Computed values

formula & symmetry & system & method & result & experiment \\
\hline
LiF & P6$_3$/mmc & - & r²SCAN, of the electrons alone, at long wavelengths & refractive index n 1.365; Δn 0.004 & LiF (cubic, Fm-3m): refractive index 1.3915 (at 589 nm, 298 K) \\
AgNbMoO$_6$ & Ima2 & - & r2SCAN meta-GGA & ΔE$_f$ -2.04 eV atom⁻¹ & - \\
V$_2$OBr$_4$ & C2/m & - & r²SCAN+U+rVV10 & ρ 4.42 g/cc; E$_{hull}$ (compound itself excluded from the hull) 3 meV/atom & - \\
SrRh$_2$P$_2$ & I4/mmm & compare: structure & BEEF-vdW & DFT formation energy E$_{form}$ (BEEF-vdW) -0.922 eV atom⁻¹; BEEF-vdW ensemble spread in E$_{form}$ 0.083 eV atom⁻¹; uncertainty in the energy above the trial's reported lower-energy polymorph 20 meV/atom; ensemble probability of a negative energy relative to the trial's reported lower-energy structure 2 % & - \\
CaWO$_4$ & P2/c & - & r2SCAN meta-GGA & maximum zone-center phonon frequency without the nonanalytic correction 911 cm^-1; position of the strongest Raman peak between 700 and 1400 cm⁻¹ 911 cm^-1; absolute Raman efficiency of the dominant line in the 700–1400 cm⁻¹ window 372.7 10⁻⁹ per cm and steradian; total Raman efficiency S$_{tot}$ in the 700–1400 cm⁻¹ window without LO lines 469.8 10⁻⁹ per cm and steradian; peak area of the strongest Raman mode in the 700–1400 cm⁻¹ region normalized to the area of the entire spectrum 32 % & CaWO4 (scheelite, I41/a): highest zone-centre phonon 912 cm⁻¹ (single crystal, Raman, Ag mode) \\
Y$_2$ScSi$_2$ & P4/mbm & - & r²SCAN, from the optical spectrum & free-carrier plasma energy 2.44 eV & - \\
NaSr2Ni3N3 & Pmmm & - & r²SCAN+rVV10 & ΔE$_f$ -0.47 eV atom⁻¹ & - \\
Cs$_3$BeI$_5$ & I4/mcm & - & HSE06 hybrid DFT & calculated minimum vertical gap between the valence and conduction bands 4.97 eV; ρ 4.01 g/cc & - \\
LiP$_2$ & C2/m & - & r2SCAN meta-GGA & ρ 1.92 g/cc; cohesive energy (E$_{coh}$) 3.18 eV atom⁻¹ & - \\
Pb$_3$(BO$_3$)$_2$ & R$\bar{3}$c & - & HSE06 hybrid DFT & calculated minimum vertical gap between the valence and conduction bands 4.12 eV; calculated energy gap including spin-orbit interaction 3.66 eV & - \\
LiMgBO3 & C2/c & - & r2SCAN meta-GGA & atomic volume 9.4 Å3/atom & - \\
ilmenite-type CdGeO$_3$ & - & - & r2SCAN meta-GGA & calculated E$_P$ at the smallest direct gap 1.38 eV & - \\
rock-salt AgCl & Fm-3m & - & r2SCAN meta-GGA & ρ 5.58 g/cc; E$_{hull}$ (compound itself excluded from the hull) -65 meV/atom; cohesive energy (E$_{coh}$) 2.73 eV atom⁻¹ & density 5.56 g/cm³ (cerargyrite, given as specific gravity), cohesive energy 127 kcal/mol, or 2.75 eV per atom \\
CsCl-type YMg & - & - & phonons alone in r²SCAN, at 300 K & r2SCAN electron mean free path at 300 K 4.2 nm & - \\
Zn$_2$MoO$_4$F$_2$ & C2 & - & r²SCAN+rVV10 & net magnetic moment μ 0.00 Bohr magnetons per atom & - \\
CdReCO$_6$ & P$\bar{1}$ & - & r2SCAN meta-GGA & high-frequency dielectric constant 2.78; lowest optical phonon frequency at Γ 43 cm^-1; highest zone-centre phonon wavenumber with the longitudinal-optical (LO) correction 1679 cm^-1 & - \\
Li$_3$InTe$_2$I$_2$ & R$\bar{3}$m & - & r²SCAN+rVV10 & ΔE$_f$ -1.01 eV atom⁻¹ & - \\
SrNbO$_2$N & I4cm & - & r²SCAN+rVV10 & ΔE$_f$ -2.60 eV atom⁻¹ & - \\
Tc5Pt3B & Cm & - & r2SCAN meta-GGA & ΔE$_f$ -0.13 eV atom⁻¹ & - \\
BiHg2F5 & P21/m & - & r2SCAN meta-GGA & atomic volume 17.6 Å3/atom & - \\
Li$_3$Sn$_2$ & I4/mmm & wavelength: 800, thickness: 10 & DFT (PBEsol) & CIELAB b* 7; chroma 7; flat-surface absorptance averaged over the solar spectrum 26 %; visible light transmittance of a film 10 nm thick 29 %; width of the spectral range with hyperbolic behavior 0.28 eV; reflectance contrast between polarisations at 800 nm 49 points & - \\
MgPd$_3$In$_2$ & P6/mmm & - & DFT (PBEsol) & ρ 8.09 g/cc; electronic density of states at the Fermi level N(E$_F$) 0.30 per eV per atom & - \\
LuScIr$_2$ & Fm$\bar{3}$m & - & phonons alone in r²SCAN, at 300 K & r2SCAN electron mean free path at 300 K 78.6 nm & - \\
NbTc$_2$Ge & Fm$\bar{3}$m & - & DFT (PBEsol) & electron-phonon resistivity at 300 K along the direction of highest conductivity 15.94 μΩ·cm; ρ$_{max}$/ρ$_{min}$ over crystal directions 1.00; Ziman resistivity ρ$_e$-ph at T = 77 K 2.08 μΩ·cm; temperature coefficient of the phonon-limited resistivity at 300 K 0.371 % per K; Drude relaxation time at 300 K 15.9 fs; unscreened plasma energy ħω_p calculated with the PBEsol functional 4.39 eV & - \\
Th$_2$AsS & P4/mmm & - & r2SCAN meta-GGA & r2SCAN resistivity of a square wire of width 8 nm at 300 K 31.3 μΩ·cm & - \\
ZnGa$_2$GeO$_6$ & R3 & - & HSE06 hybrid DFT & calculated minimum vertical gap between the valence and conduction bands 4.32 eV & - \\
CsLa(SeO$_4$)$_2$ & P2$_1$/c & - & HSE06, on the structure from r²SCAN & HSE06 electronic dielectric constant 2.74 & - \\
Hg$_3$I & P$\bar{6}$2m & - & r²SCAN+rVV10 & calculated band gap E$_g$ 0.00 eV & - \\
Pd$_3$In$_7$ & Im$\bar{3}$m & - & r2SCAN meta-GGA & ρ 8.69 g/cc; E$_{hull}$ (compound itself excluded from the hull) -24 meV/atom; cohesive energy (E$_{coh}$) 3.37 eV atom⁻¹; electronic density of states at the Fermi level N(E$_F$) 0.17 per eV per atom & - \\
Ca$_2$WO$_5$ & C2/c & - & r2SCAN meta-GGA & net magnetic moment μ 0.00 Bohr magnetons per atom & - \\
Sc$_5$Rh$_4$Cd$_7$ & P4/mmm & - & r2SCAN meta-GGA & current spin polarisation (positive for majority spin) 0.0 %; lowest Drude plasma frequency in any crystal direction 3.54 eV; largest principal plasma frequency 4.35 eV; bulk resistivity times mean free path, ρ$_{0λ}$ 18.8 10⁻¹⁶ Ω m²; resistivity times electron mean free path along the axis where the product is smallest 17.3 10⁻¹⁶ Ω m²; highest ρλ among the transport axes 22.9 10⁻¹⁶ Ω m² & - \\
NH$_4$NaI$_2$ & F$\bar{4}$3m & - & r2SCAN meta-GGA & high-frequency dielectric constant 3.36 & - \\